{"compound": "Nd2Ta2O7Cl2", "space_group": "C2/m", "method": "HSE", "density [g/cc]": 7.24, "energy relative to competing phases [meV atom⁻¹]": -8}
{"compound": "SrCaRh4B4", "space_group": "F222", "method": "r²SCAN", "G [GPa]": 61, "Young's modulus E [GPa]": 161}
{"compound": "Be4BP", "space_group": "I41/amd", "method": "r2SCAN+rVV10", "E_f [eV per atom]": -0.1}
{"compound": "LaNi3Cu2", "space_group": "P6/mmm", "method": "r²SCAN", "compression modulus [GPa]": 136}
{"compound": "Hf3GaC", "space_group": "Pm-3m", "method": "GGA-PBE", "V/N [A^3/atom]": 18}
{"compound": "Na2Ca3Si3O10", "space_group": "C2/c", "method": "r²SCAN", "density [g/cc]": 2.89, "energy relative to competing phases [meV atom⁻¹]": -11, "crystal binding energy relative to isolated atoms [eV per atom]": 5.89}
{"compound": "double perovskite Sr2CrOsO6", "space_group": "R-3", "method": "HSE", "V/N [A^3/atom]": 12}
{"compound": "Rb7Pd6PtF21", "space_group": "R-3", "method": "r²SCAN", "E_f [eV per atom]": -2.1}
{"compound": "Zr2Tl3Ge2Te2", "space_group": "I4/mmm", "method": "r²SCAN", "G [GPa]": 21, "Young's modulus E [GPa]": 55}
{"compound": "Cs2Zn3S4", "space_group": "C2/c", "method": "HSE", "V/N [A^3/atom]": 27}
{"compound": "Hf3GeO8", "space_group": "P2", "method": "GGA-PBE", "density [g/cc]": 8.69, "energy relative to competing phases [meV atom⁻¹]": 54, "crystal binding energy relative to isolated atoms [eV per atom]": 6.94}
{"compound": "Cs2PbSn", "space_group": "C2/c", "method": "r²SCAN", "V/N [A^3/atom]": 50}
{"compound": "Tl2BrCl", "space_group": "R-3m", "method": "HSE", "calculated smallest valence-to-conduction band separation at the same k-point [eV]": 2.83}
{"compound": "BaCo2Ga6Al3", "space_group": "P6/mmm", "method": "r²SCAN", "E_f [eV per atom]": -0.4}
{"compound": "RbBiCu2F8", "space_group": "I422", "method": "r²SCAN", "degree of spin polarisation of a current flowing in the best direction [%]": 0.0, "maximal altermagnetic spin-splitting energy [eV]": 0.00, "mean altermagnetic spin-splitting energy ⟨ΔE⟩ [eV]": 0.000, "E(lowest non-altermagnetic order) − E(lowest altermagnetic order) [meV per magnetic atom]": -1.9}
{"compound": "NaYRh6B4", "space_group": "P6/mmm", "method": "r²SCAN", "V/N [A^3/atom]": 13}